Relaxed structures from a DFT study of N on Se's site in MgZn7Se8 (F-43m)

They can include metastable forms and reference structures, such as a clean host or a free molecule. Learned potentials proposed many of the starting structures, and made any amorphous part.

A periodic cell (Mg4NSe31Zn28, charge -1), relaxed in r2SCAN with forces of up to 0.10 eV/Å left:
64
Lattice="0 11.4043 0 -11.4043 0 0 0 0 11.4043" pbc="T T T"
Zn -2.812 2.839 0.006
Zn -11.397 5.664 0.006
Mg -5.722 5.674 0.026
Zn -8.557 8.583 0.009
Zn -2.81 8.583 0.017
Zn -5.725 11.4 0.001
Mg -11.12 0.274 0.266
Zn -8.825 2.588 0.318
N -9.96 1.437 1.438
Se -4.269 1.422 1.426
Se -7.211 4.183 1.441
Se -1.346 4.201 1.448
Se -9.971 7.124 1.429
Se -7.186 10.046 1.446
Se -1.374 10.02 1.406
Se -4.229 7.166 1.458
Zn -8.797 0.328 2.565
Zn -11.083 2.558 2.585
Zn -2.803 5.666 2.827
Zn -11.395 8.588 2.848
Zn -5.728 8.589 2.835
Zn -2.805 11.401 2.844
Zn -5.721 2.845 2.855
Zn -8.548 5.669 2.857
Se -7.212 1.431 4.185
Se -1.347 1.45 4.205
Se -9.964 4.176 4.183
Se -1.436 7.16 4.233
Se -4.231 9.956 4.237
Se -9.937 10.055 4.197
Se -4.259 4.267 4.269
Se -7.127 7.133 4.273
Mg -5.717 0.02 5.674
Zn -8.549 2.847 5.674
Zn -2.801 2.827 5.674
Mg -11.37 5.674 5.671
Zn -5.699 5.688 5.701
Zn -2.84 8.549 5.698
Zn -8.571 8.594 5.668
Zn -11.393 11.398 5.666
Se -9.969 1.42 7.126
Se -7.127 4.265 7.135
Se -4.266 7.123 7.128
Se -1.408 9.984 7.123
Se -4.227 1.454 7.163
Se -1.43 4.238 7.16
Se -9.938 7.166 7.163
Se -7.156 9.957 7.157
Zn -2.81 0.007 8.586
Zn -11.39 2.836 8.587
Zn -5.728 2.818 8.595
Zn -8.569 5.669 8.593
Zn -2.84 5.686 8.563
Zn -11.384 8.582 8.589
Zn -5.705 8.551 8.558
Zn -8.55 11.401 8.589
Se -7.186 1.44 10.046
Se -1.38 1.412 10.016
Se -9.946 4.206 10.047
Se -4.239 4.231 9.961
Se -1.408 7.125 9.985
Se -7.162 7.159 9.961
Se -9.98 10.012 10.017
Se -4.268 9.982 9.981

A periodic cell (Mg4NSe31Zn28, charge +1), relaxed in r2SCAN:
64
Lattice="0 11.4043 0 -11.4043 0 0 0 0 11.4043" pbc="T T T"
Zn -2.75 2.849 0
Mg -5.666 5.713 0
Zn -0.017 5.675 0.084
Mg -11.219 0.049 0.476
Se -1.652 9.959 1.349
Se -4.27 1.456 1.383
Se -9.995 7.183 1.429
Se -7.088 10.017 1.389
Se -1.261 4.113 1.498
Se -7.179 4.251 1.463
Se -4.205 7.12 1.482
N -10.325 0.654 2.252
Zn -8.376 0.337 2.547
Zn -0.151 8.656 2.7
Zn -5.622 2.886 2.827
Zn -8.672 5.673 2.836
Zn -2.708 5.659 2.822
Zn -5.675 8.562 2.829
Zn -11.232 2.329 2.919
Zn -2.948 11.379 2.851
Se -10.328 10.629 3.654
Se -7.092 1.515 4.209
Se -9.968 4.1 4.171
Se -4.253 4.348 4.245
Se -7.15 7.101 4.215
Se -1.381 7.203 4.223
Se -1.643 1.467 4.318
Se -4.26 9.897 4.274
Mg -11.377 5.636 5.637
Mg -5.671 0.018 5.693
Zn -0.149 0.116 5.664
Zn -8.523 2.865 5.694
Zn -5.679 5.714 5.678
Zn -2.818 8.525 5.711
Zn -2.934 2.947 5.759
Zn -8.241 8.23 5.999
Se -9.984 1.423 7.082
Se -7.104 4.292 7.119
Se -4.262 7.121 7.129
Se -1.375 9.973 7.122
Se -4.205 1.448 7.207
Se -1.436 4.247 7.174
Se -9.991 7.159 7.182
Se -7.178 9.987 7.167
Zn -5.659 2.864 8.537
Zn -8.534 5.716 8.546
Zn -5.678 8.573 8.536
Zn -2.729 0.031 8.613
Zn -0.02 2.789 8.552
Zn -2.832 5.689 8.568
Zn -8.664 11.388 8.562
Zn -0.006 8.604 8.657
Se -7.118 1.39 9.923
Se -7.139 7.178 9.935
Se -4.265 10.003 9.915
Se -4.206 4.222 9.965
Se -9.996 4.297 9.95
Se -1.414 7.1 10.004
Se -1.285 1.393 10.089
Se -9.983 10.022 10.07
Zn -8.221 3.166 11.038
Zn -2.939 8.505 11.323
Zn -5.644 0.002 11.377
Zn -8.538 8.571 11.388

A periodic cell (Mg4NSe31Zn28, atomic moments summing to 0.6 μB), relaxed in r2SCAN with forces of up to 0.12 eV/Å left:
64
Lattice="0 11.4043 0 -11.4043 0 0 0 0 11.4043" pbc="T T T"
Zn -2.817 2.852 0.012
Mg -5.666 5.729 0.02
Zn -8.546 8.582 0.011
Zn -2.818 8.581 0.012
Zn -5.692 11.369 0.047
Zn -0.03 5.689 0.054
Mg -11.188 0.208 0.253
Se -4.258 1.414 1.426
Se -9.979 7.131 1.429
Se -1.409 9.991 1.438
Se -7.156 4.233 1.475
Se -1.347 4.187 1.465
Se -4.211 7.185 1.481
Se -7.196 10.048 1.459
N -10.217 1.165 1.765
Zn -8.824 0.199 2.725
Zn -11.184 2.537 2.734
Zn -2.806 5.66 2.834
Zn -5.734 8.588 2.844
Zn -5.675 2.806 2.866
Zn -8.59 5.702 2.871
Zn -0.018 8.573 2.861
Zn -2.83 11.375 2.864
Se -7.21 1.442 4.178
Se -9.955 4.167 4.184
Se -1.451 7.148 4.241
Se -1.405 1.414 4.263
Se -4.264 4.266 4.266
Se -7.126 7.124 4.267
Se -4.242 9.936 4.251
Se -9.985 9.993 4.27
Mg -5.72 0.018 5.673
Zn -2.82 2.847 5.681
Zn -8.533 2.852 5.676
Mg -11.375 5.672 5.669
Zn -5.687 5.698 5.682
Zn -2.853 8.525 5.711
Zn -8.543 8.575 5.68
Zn -0.026 11.375 5.702
Se -9.974 1.421 7.106
Se -7.117 4.282 7.119
Se -4.274 7.11 7.14
Se -9.951 7.188 7.148
Se -1.433 9.965 7.143
Se -4.209 1.448 7.151
Se -1.448 4.244 7.156
Se -7.147 9.945 7.162
Zn -5.665 2.849 8.52
Zn -0.024 2.804 8.528
Zn -8.549 5.737 8.521
Zn -8.593 11.371 8.531
Zn -2.814 0.005 8.593
Zn -2.835 5.691 8.57
Zn -5.691 8.548 8.568
Zn -11.394 8.584 8.596
Se -7.099 1.386 9.947
Se -10.001 4.289 9.95
Se -1.387 1.434 10.012
Se -4.235 4.232 9.956
Se -1.414 7.126 9.991
Se -7.16 7.162 9.959
Se -9.964 10.01 10.012
Se -4.267 9.982 9.987
Zn -8.258 3.125 11.088

A periodic cell (Mg4NSe31Zn28, charge +2, atomic moments summing to 0.7 μB), relaxed in r2SCAN with forces of up to 0.17 eV/Å left:
64
Lattice="0 11.4043 0 -11.4043 0 0 0 0 11.4043" pbc="T T T"
Mg -5.666 5.708 0.002
Zn -0.021 5.663 0.055
Mg -11.196 0.082 0.458
Se -4.267 1.457 1.381
Se -9.98 7.162 1.406
Se -7.097 10.014 1.387
Se -1.622 9.985 1.383
Se -1.26 4.121 1.492
Se -7.178 4.249 1.468
Se -4.208 7.119 1.494
N -10.328 0.681 2.278
Zn -8.364 0.333 2.534
Zn -0.146 8.563 2.653
Zn -5.622 2.882 2.829
Zn -2.723 5.637 2.819
Zn -8.661 5.668 2.842
Zn -5.674 8.562 2.837
Zn -11.235 2.381 2.926
Zn -2.96 11.394 2.869
Se -10.413 10.659 3.603
Se -7.103 1.509 4.206
Se -9.961 4.111 4.177
Se -7.153 7.108 4.213
Se -1.385 7.203 4.22
Se -1.648 1.5 4.308
Se -4.259 4.345 4.253
Se -4.261 9.906 4.277
Mg -11.377 5.635 5.64
Mg -5.674 0.02 5.701
Zn -0.183 0.14 5.676
Zn -8.519 2.865 5.691
Zn -5.686 5.718 5.677
Zn -2.822 8.528 5.711
Zn -2.947 2.951 5.777
Zn -8.23 8.218 6.017
Se -9.982 1.417 7.068
Se -7.106 4.292 7.117
Se -4.261 7.125 7.129
Se -1.375 9.976 7.121
Se -4.206 1.445 7.217
Se -1.436 4.25 7.177
Se -9.997 7.163 7.184
Se -7.161 9.979 7.182
Zn -0.021 2.784 8.539
Zn -5.662 2.865 8.535
Zn -8.54 5.715 8.536
Zn -2.729 0.029 8.618
Zn -2.841 5.685 8.566
Zn -5.667 8.561 8.556
Zn -8.662 11.372 8.551
Zn -0.001 8.604 8.657
Se -7.12 1.385 9.919
Se -9.992 4.287 9.941
Se -7.139 7.17 9.935
Se -4.205 4.221 9.967
Se -1.415 7.105 10
Se -4.237 9.988 9.951
Se -1.28 1.396 10.088
Se -9.982 10.028 10.073
Zn -8.207 3.171 11.03
Zn -2.75 2.849 11.393
Zn -2.907 8.486 11.363
Zn -8.534 8.569 11.37
Zn -5.645 11.4 11.375

A periodic cell (Mg4NSe31Zn28, charge -1), relaxed in r2SCAN:
64
Lattice="0 11.4043 0 -11.4043 0 0 0 0 11.4043" pbc="T T T"
Se -4.275 1.426 1.422
Se -1.435 4.283 1.422
Se -9.978 7.128 1.423
Se -7.12 9.967 1.422
Se -9.95 1.453 1.455
Se -7.149 4.254 1.456
Se -4.247 7.155 1.459
Se -1.464 9.938 1.456
Zn -0.01 2.848 2.856
Zn -5.685 2.882 2.885
Zn -8.522 5.717 2.884
Zn -2.856 5.702 2.884
Zn -5.701 8.546 2.884
Zn -0.045 8.526 2.889
Zn -8.556 11.393 2.855
Zn -2.877 11.359 2.888
Se -7.157 1.459 4.248
Se -9.944 4.247 4.248
Se -1.438 1.42 4.284
Se -4.297 4.34 4.34
Se -7.065 7.106 4.339
Se -1.531 7.176 4.317
Se -4.227 9.872 4.317
Se -9.982 9.966 4.284
Zn -8.522 2.881 5.724
Zn -2.855 2.88 5.71
Mg -0.018 5.704 5.699
Zn -8.524 8.549 5.71
Mg -5.701 11.385 5.699
Zn -0.039 11.364 5.726
Zn -5.425 5.981 5.983
Zn -3.142 8.264 5.977
Se -9.978 1.425 7.129
Se -7.06 4.343 7.102
N -4.279 7.122 7.129
Se -1.497 9.906 7.109
Se -4.247 1.456 7.159
Se -1.525 4.319 7.175
Se -9.947 7.157 7.16
Se -7.085 9.878 7.175
Zn -3.138 5.968 8.262
Zn -5.431 8.262 8.266
Zn -0.042 2.887 8.533
Zn -8.516 11.36 8.532
Zn -5.699 2.882 8.552
Zn -8.521 5.705 8.552
Zn -0.033 8.544 8.553
Zn -2.859 11.371 8.552
Se -1.468 1.459 9.936
Se -4.22 4.318 9.872
Se -1.496 7.106 9.91
Se -7.086 7.184 9.871
Se -9.944 9.934 9.936
Se -4.298 9.907 9.909
Se -7.118 1.424 9.966
Se -9.978 4.285 9.966
Zn -8.552 2.851 11.402
Zn -2.875 2.885 11.365
Mg -5.698 5.705 11.376
Zn -0.038 5.719 11.369
Zn -8.518 8.528 11.366
Zn -2.858 8.546 11.377
Zn -5.685 11.365 11.37
Mg -0.005 11.398 11.394

A periodic cell (Mg4NSe31Zn28, charge +1), relaxed in r2SCAN:
64
Lattice="0 11.4043 0 -11.4043 0 0 0 0 11.4043" pbc="T T T"
Zn -5.723 0.022 0.028
Zn -8.564 2.885 0.022
Zn -8.598 8.56 0.028
Se -4.246 1.435 1.427
Se -7.131 4.309 1.442
Se -1.487 4.273 1.434
Se -10.007 7.112 1.384
Se -1.494 9.943 1.418
Se -7.147 9.99 1.439
Se -9.94 1.466 1.464
Se -4.229 7.162 1.51
Zn -6.019 2.551 2.555
Zn -0.039 2.826 2.84
Zn -11.328 8.657 2.763
Zn -8.574 0.01 2.884
Zn -8.585 5.721 2.869
Zn -2.684 5.85 2.895
Zn -5.733 8.563 2.867
Zn -2.879 11.302 2.914
Se -9.918 4.194 4.199
Se -1.222 7.235 4.205
Se -7.144 1.439 4.304
Se -1.493 1.432 4.275
Se -7.184 7.174 4.317
Se -4.217 9.792 4.316
Se -10.002 10.037 4.295
Se -3.877 4.921 4.912
Zn -8.585 2.86 5.73
Mg -11.294 5.693 5.683
Zn -2.987 8.047 5.675
Zn -8.631 8.585 5.721
Zn -0.132 11.344 5.735
Mg -5.585 11.387 5.699
Zn -2.687 2.9 5.848
Zn -5.87 5.99 5.995
N -3.914 6.355 6.343
Se -10.006 1.382 7.115
Se -1.588 9.825 7.067
Se -7.166 9.994 7.13
Se -4.227 1.516 7.159
Se -1.22 4.211 7.226
Se -7.18 4.311 7.173
Se -9.955 7.202 7.206
Zn -2.988 5.683 8.03
Zn -2.863 11.375 8.48
Zn -8.591 0.022 8.562
Zn -5.729 2.863 8.574
Zn -8.633 5.706 8.586
Zn -0.102 8.558 8.57
Zn -11.325 2.768 8.656
Zn -6.084 8.912 8.923
Se -4.207 4.325 9.783
Se -1.591 7.063 9.824
Se -1.497 1.424 9.937
Se -9.969 9.932 9.93
Se -7.145 1.44 9.993
Se -10.001 4.291 10.044
Se -7.182 7.125 9.997
Se -4.28 10.007 10.003
Zn -2.88 2.917 11.303
Mg -0.004 0.005 11.402
Mg -5.583 5.703 11.375
Zn -0.133 5.733 11.353
Zn -2.859 8.481 11.375

A periodic cell (Mg4NSe31Zn28, atomic moments summing to 0.7 μB), relaxed in r2SCAN with forces of up to 0.13 eV/Å left:
64
Lattice="0 11.4043 0 -11.4043 0 0 0 0 11.4043" pbc="T T T"
Zn -5.716 0.033 0.035
Zn -8.571 2.868 0.009
Zn -2.845 8.504 0.018
Zn -8.595 8.552 0.04
Se -4.273 1.441 1.437
Se -7.154 4.255 1.45
Se -1.424 4.266 1.399
Se -9.999 7.113 1.443
Se -7.136 9.981 1.433
Se -9.945 1.45 1.451
Se -4.254 7.156 1.477
Se -1.47 9.936 1.456
Zn -0.012 2.829 2.839
Zn -2.842 5.668 2.845
Zn -5.716 2.869 2.871
Zn -8.517 5.71 2.885
Zn -0.034 8.543 2.874
Zn -5.724 8.552 2.884
Zn -8.573 11.4 2.87
Zn -2.878 11.351 2.886
Se -7.161 1.453 4.249
Se -9.932 4.223 4.219
Se -1.426 1.398 4.268
Se -4.272 4.291 4.29
Se -1.48 7.132 4.252
Se -4.221 9.854 4.307
Se -9.993 9.969 4.279
Se -7.063 7.103 4.35
Mg -5.659 -0.001 5.679
Zn -2.837 2.845 5.673
Zn -8.521 2.883 5.711
Mg -11.392 5.682 5.678
Zn -8.578 8.508 5.677
Zn -0.042 11.361 5.723
Zn -5.41 5.877 5.879
Zn -3.025 8.238 5.857
N -3.984 6.832 6.824
Se -9.997 1.445 7.116
Se -7.059 4.345 7.095
Se -1.48 4.26 7.133
Se -1.501 9.897 7.1
Se -7.194 9.972 7.124
Se -4.247 1.476 7.156
Se -9.966 7.166 7.166
Zn -3.031 5.871 8.237
Zn -0.036 2.875 8.546
Zn -8.575 5.668 8.505
Zn -2.847 11.4 8.504
Zn -8.591 0.037 8.555
Zn -5.717 2.881 8.558
Zn -0.042 8.56 8.572
Zn -6.036 8.874 8.877
Se -4.215 4.316 9.849
Se -1.479 1.455 9.926
Se -1.509 7.103 9.905
Se -9.949 9.945 9.943
Se -7.135 1.438 9.981
Se -9.989 4.28 9.969
Se -7.204 7.125 9.967
Se -4.262 9.997 10
Mg -0.018 0.003 11.399
Zn -2.879 2.885 11.353
Mg -5.661 5.684 11.393
Zn -0.042 5.717 11.364

A periodic cell (Mg4NSe31Zn28, charge +1), relaxed in r2SCAN with forces of up to 0.15 eV/Å left:
64
Lattice="0 11.4043 0 -11.4043 0 0 0 0 11.4043" pbc="T T T"
Zn -8.638 2.365 0.026
Mg -5.846 5.66 0.027
Zn -2.877 8.558 0.02
Zn -8.438 8.644 0.143
Mg -0.156 0.375 0.368
N -9.56 0.692 0.674
Se -7.329 4.082 1.397
Se -1.43 4.289 1.388
Se -4.263 7.108 1.442
Se -9.972 7.171 1.416
Se -4.272 1.452 1.453
Se -6.897 9.941 1.486
Se -1.499 9.963 1.491
Zn -8.649 0.03 2.347
Zn -8.567 5.676 2.776
Zn -5.794 2.844 2.852
Zn -2.883 5.701 2.862
Zn -5.613 8.476 2.944
Zn -0.027 8.56 2.873
Zn -2.93 11.374 2.873
Zn -0.368 3.175 3.193
Se -7.338 1.395 4.076
Se -9.942 10.051 4.123
Se -9.952 4.255 4.247
Se -1.438 1.377 4.303
Se -4.31 4.255 4.26
Se -7.159 7.096 4.263
Se -1.479 7.161 4.258
Se -4.263 9.951 4.321
Zn -8.576 8.622 5.61
Mg -5.845 0.029 5.651
Zn -8.568 2.78 5.673
Zn -2.884 2.858 5.718
Mg -11.389 5.736 5.728
Zn -5.73 5.69 5.696
Zn -2.867 8.559 5.732
Zn -11.285 11.387 5.67
Se -4.266 1.437 7.112
Se -7.16 4.263 7.094
Se -4.294 7.122 7.125
Se -1.398 10.028 7.109
Se -9.977 1.427 7.162
Se -1.475 4.267 7.157
Se -9.898 7.191 7.187
Se -7.241 9.954 7.194
Zn -0.306 8.271 8.283
Zn -5.613 2.944 8.475
Zn -5.741 8.533 8.54
Zn -2.88 0.011 8.563
Zn -8.425 0.156 8.618
Zn -0.03 2.874 8.559
Zn -8.577 5.611 8.622
Zn -2.872 5.719 8.567
Se -6.893 1.492 9.934
Se -4.246 9.931 9.934
Se -1.504 1.495 9.956
Se -9.95 4.134 10.047
Se -4.268 4.319 9.957
Se -1.406 7.103 10.034
Se -7.25 7.203 9.954
Se -9.58 10.684 10.659
Zn -2.935 2.869 11.378
Zn -11.291 5.667 11.4
Zn -5.599 11.384 11.381

A periodic cell (Mg8NSe63Zn56, charge -1), relaxed in r2SCAN:
128
Lattice="-11.4043 0 11.4043 0 11.4043 11.4043 -11.4043 11.4043 0" pbc="T T T"
Zn -5.693 2.849 2.844
Zn -8.557 5.715 2.843
Zn -14.21 11.404 2.85
Zn -11.406 8.602 2.852
Se -9.957 10.049 4.205
Se -12.761 12.851 4.206
Se -4.266 4.272 4.269
Se -7.132 7.139 4.269
Zn -8.558 2.848 5.71
Mg -11.404 5.706 5.707
Zn -5.709 5.699 5.694
Zn -14.249 8.56 5.697
Zn -8.581 8.601 5.658
Mg -17.1 11.401 5.707
Zn -11.408 11.401 5.656
Zn -14.213 14.233 5.658
Se -7.134 4.271 7.136
Se -4.278 7.126 7.125
Se -12.825 9.981 7.124
Se -9.977 12.831 7.113
Se -9.934 7.16 7.16
Se -7.162 9.95 7.15
Se -15.648 12.874 7.159
Se -12.86 15.646 7.151
Zn -11.406 8.548 8.546
Zn -14.26 11.405 8.546
Zn -8.557 11.41 8.541
Zn -11.402 14.253 8.541
Zn -11.407 2.851 8.598
Zn -14.252 5.703 8.555
Zn -8.579 5.663 8.597
Zn -2.85 5.7 8.552
Zn -17.108 8.559 8.556
Zn -5.708 8.557 8.552
Zn -19.958 11.404 8.598
Zn -17.15 14.231 8.595
Se -7.16 7.152 9.948
Se -9.944 9.943 9.942
Se -12.862 12.863 9.944
Se -15.655 15.646 9.946
Se -9.959 4.206 10.046
Se -12.825 7.122 9.982
Se -15.685 9.983 9.98
Se -4.269 9.979 9.978
Se -18.6 12.849 10.045
Se -7.127 12.831 9.974
Se -9.978 15.681 9.974
Se -12.829 18.539 9.979
Zn -14.209 2.852 11.4
Mg -17.099 5.706 11.401
Zn -11.409 5.658 11.401
Zn -8.558 8.544 11.405
Zn -19.957 8.599 11.4
Zn -14.261 8.55 11.4
Zn -17.149 11.404 11.4
Mg -11.404 11.401 11.402
Zn -5.694 11.41 11.406
Zn -14.265 14.254 11.406
Zn -8.552 14.259 11.401
Mg -17.143 17.067 11.424
Zn -11.4 17.118 11.407
Zn -14.217 20 11.419
Mg -22.537 11.67 11.671
Zn -20.239 13.987 11.718
Se -12.76 4.204 12.85
Se -9.978 7.115 12.83
Se -18.603 10.049 12.847
Se -7.129 9.976 12.829
N -21.373 12.842 12.833
Se -15.693 12.833 12.83
Se -4.263 12.828 12.828
Se -18.632 15.583 12.839
Se -12.833 15.681 12.83
Se -9.979 18.546 12.828
Se -15.647 18.567 12.849
Se -12.795 21.419 12.823
Se -15.647 7.161 12.871
Se -12.865 9.944 12.863
Se -9.945 12.864 12.862
Se -7.16 15.648 12.861
Zn -20.23 11.73 13.97
Zn -22.492 13.973 13.974
Zn -14.21 5.662 14.226
Zn -11.403 8.545 14.25
Zn -17.148 8.601 14.226
Zn -14.265 11.411 14.249
Zn -8.551 11.405 14.257
Zn -17.146 14.266 14.261
Zn -11.407 14.26 14.256
Zn -19.954 17.067 14.259
Zn -14.257 17.12 14.257
Zn -17.1 19.956 14.256
Se -12.859 7.152 15.646
Se -15.654 9.949 15.644
Se -18.63 12.843 15.58
Se -7.158 12.862 15.649
Se -21.374 15.58 15.578
Se -9.944 15.649 15.646
Se -12.854 18.574 15.643
Se -15.639 21.355 15.64
Se -9.979 9.976 15.68
Se -12.833 12.831 15.682
Se -15.682 15.68 15.677
Se -18.536 18.528 15.677
Zn -14.255 8.556 17.1
Mg -17.143 11.427 17.065
Zn -11.401 11.411 17.115
Zn -19.954 14.263 17.064
Zn -14.26 14.261 17.116
Mg -22.785 17.066 17.065
Zn -17.106 17.11 17.107
Zn -19.957 19.957 17.114
Se -12.83 9.979 18.537
Se -9.978 12.829 18.544
Se -18.535 15.677 18.528
Se -15.676 18.536 18.533
Se -15.645 12.848 18.567
Se -12.857 15.643 18.575
Se -21.365 18.567 18.565
Se -18.571 21.355 18.574
Zn -14.214 11.422 19.997
Zn -17.098 14.26 19.952
Zn -19.955 17.118 19.952
Zn -22.794 19.999 19.995
Se -12.789 12.821 21.421
Se -15.637 15.642 21.353
Se -18.568 18.573 21.354
Se -21.388 21.418 21.418

A periodic cell (Mg8NSe63Zn56, charge +1), relaxed in r2SCAN:
128
Lattice="-11.4043 0 11.4043 0 11.4043 11.4043 -11.4043 11.4043 0" pbc="T T T"
Zn -2.801 2.82 0.024
Mg -5.693 5.688 0.006
Mg -11.237 11.431 0.491
N -10.32 12.05 2.267
Zn -11.238 13.735 2.928
Se -10.371 10.608 3.665
Se -4.32 4.3 4.246
Se -7.138 7.132 4.207
Se -13.074 12.864 4.314
Zn -5.704 5.715 5.675
Zn -2.819 8.532 5.714
Zn -11.58 11.529 5.672
Mg -11.384 17.035 5.673
Zn -2.966 2.928 5.755
Zn -8.235 8.258 5.987
Se -7.141 4.285 7.112
Se -4.295 7.134 7.116
Se -12.832 9.972 7.107
Se -10.022 12.835 7.082
Se -9.989 7.163 7.15
Se -7.168 10.009 7.155
Se -15.688 12.84 7.171
Se -12.886 15.656 7.163
Zn -5.69 2.867 8.53
Zn -8.559 5.712 8.537
Zn -2.858 5.716 8.545
Zn -5.701 8.574 8.539
Zn -14.25 11.407 8.543
Zn -11.42 14.262 8.542
Zn -11.439 8.573 8.583
Zn -8.632 11.437 8.55
Zn -5.688 14.238 8.57
Zn -8.564 17.11 8.557
Zn -11.399 19.987 8.612
Se -7.171 7.165 9.931
Se -9.959 9.937 9.943
Se -18.514 12.778 9.944
Se -12.866 12.863 9.933
Se -15.661 15.657 9.943
Se -10.007 4.284 9.96
Se -12.819 7.086 9.994
Se -15.654 9.944 9.951
Se -4.322 10.002 9.95
Se -7.174 12.831 9.961
Se -10.005 15.691 9.969
Se -12.857 18.535 9.974
Zn -8.222 3.157 11.048
Zn -2.969 8.504 11.334
Mg -5.715 5.708 11.409
Zn -14.251 8.521 11.408
Zn -8.572 8.541 11.409
Zn -17.025 11.383 11.386
Mg -11.423 11.4 11.403
Zn -5.756 11.407 11.4
Zn -14.238 14.277 11.382
Zn -8.588 14.265 11.393
Zn -11.42 17.124 11.398
Zn -11.45 5.651 11.489
Se -9.995 7.105 12.836
Se -18.501 10.015 12.796
Se -7.159 9.959 12.836
Se -15.641 12.829 12.815
Se -4.346 12.844 12.814
Se -12.831 15.691 12.827
Se -10.025 18.594 12.816
Se -13.093 21.361 12.775
Se -12.699 4.087 12.913
Se -15.614 7.118 12.878
Se -12.862 9.922 12.86
Se -9.962 12.854 12.854
Se -18.577 15.624 12.889
Se -7.207 15.671 12.851
Se -15.696 18.548 12.886
Zn -19.785 11.728 13.973
Zn -11.583 20.033 14.101
Zn -14.17 5.615 14.238
Zn -17.058 8.583 14.23
Zn -11.423 14.24 14.239
Zn -5.758 14.265 14.243
Zn -14.245 17.13 14.249
Zn -8.642 17.111 14.214
Zn -8.628 5.672 14.281
Zn -11.413 8.539 14.267
Zn -5.77 8.522 14.28
Zn -14.23 11.395 14.252
Zn -8.584 11.396 14.256
Zn -3.008 11.376 14.271
Zn -17.013 14.269 14.262
Se -18.509 12.91 15.633
Se -7.187 12.853 15.646
Se -21.393 15.504 15.582
Se -9.964 15.636 15.639
Se -12.855 18.608 15.636
Se -12.847 7.121 15.655
Se -15.616 9.933 15.652
Se -9.992 9.959 15.687
Se -12.834 12.823 15.687
Se -15.649 15.701 15.706
Se -18.591 18.483 15.702
Se -15.737 21.305 15.695
Mg -17.057 11.421 17.088
Zn -11.416 11.385 17.104
Mg -5.77 11.388 17.136
Zn -14.248 14.244 17.134
Zn -8.571 14.244 17.1
Zn -19.952 14.277 17.109
Zn -17.123 17.099 17.123
Mg -11.436 17.083 17.079
Zn -20.007 19.925 17.128
Zn -14.289 19.95 17.11
Se -9.992 12.814 18.533
Se -15.686 18.51 18.545
Se -12.819 9.967 18.559
Se -15.606 12.839 18.613
Se -12.849 15.63 18.596
Se -18.532 15.665 18.553
Se -21.397 18.54 18.589
Se -18.622 21.32 18.593
Zn -14.167 11.413 20.045
Zn -8.634 11.36 19.97
Zn -11.438 14.175 19.985
Zn -14.267 17.081 19.975
Zn -17.126 19.94 19.952
Se -15.627 15.611 21.38
Se -18.567 18.554 21.36
Se -12.717 12.774 21.522
Se -21.409 21.422 21.48
Zn -19.955 19.97 22.782
